Computed values

hybrid DFT (HSE06) gives AgTaHf in P4/nmm a volume of 19.0 Å³ per atom.
DFT (r2SCAN) predicts that Zn3SSeTe in Cm has a volume of 23.4 Å³ per atom.
hybrid DFT (HSE06) predicts that BiAg4K2As in Pmm2 has a volume of 28.7 Å³ per atom.
SevenNet-l3i5 (machine-learned potential) gives L12 Ni3Cr (uniaxial strain ∥ [001]: +2%) a volume of 11.2 Å³ per atom.
hybrid DFT (HSE06) gives CuV2O6 in P-1 (-1% uniaxial strain along [001]) a volume of 13.1 Å³ per atom.
DFT (r2SCAN) gives PdCuZr4As6 in I-42m a volume of 18.7 Å³ per atom.
DFT-PBEsol gives Ga2In2AsSbP2 in Pm (at 2 GPa) a volume of 24.6 Å³ per atom.
hybrid DFT (HSE06) predicts that SnGe in P-6m2 has a volume of 28.8 Å³ per atom.
MACE-MPA-0 (machine-learned potential) predicts that Sc3YO6 in R-3 has a volume of 13.5 Å³ per atom.
DFT (r2SCAN) predicts that B2AsSb in R3m has a volume of 15.9 Å³ per atom.
PET-OMat-S (machine-learned potential) predicts that Bi2Al2Ga3Sb3 in C2 has a volume of 31.5 Å³ per atom.
r2SCAN+D3(BJ) predicts that TaNbSSe3 in P3m1 has a volume of 21.6 Å³ per atom.
SG4 gives CuRh2Ir2 in Cm a volume of 13.4 Å³ per atom.
hybrid DFT (HSE06) predicts that TiSiO4 in I-4 has a volume of 20.3 Å³ per atom.
MACE-MPA-0 (machine-learned potential) gives CoMnLa2Si6 in Amm2 a volume of 17.3 Å³ per atom.
LAK predicts that BiRuTa in F-43m has a volume of 21.4 Å³ per atom.
DFT-PBEsol gives AuSr2Sb in Fm-3m a volume of 29.3 Å³ per atom.
DFT-PBEsol gives Zn3PbSe2Te2 in R3m a volume of 28.1 Å³ per atom.
SevenNet-0 (machine-learned potential) predicts that PdAuAgIn in P42/mmc has a volume of 18.0 Å³ per atom.
HISS gives Ag5InF8 in I-4 a volume of 13.6 Å³ per atom.
DFT (r2SCAN) gives Ga2AgLiSe4 in I-4 a volume of 24.1 Å³ per atom.
BLYP predicts that MgRhGa in P-62m has a volume of 17.4 Å³ per atom.
DFT (r2SCAN) predicts that Al5NbTi2 in Pmmm has a volume of 16.0 Å³ per atom.
DFT-PBEsol gives La3NiAl5 in P-62m a volume of 22.0 Å³ per atom.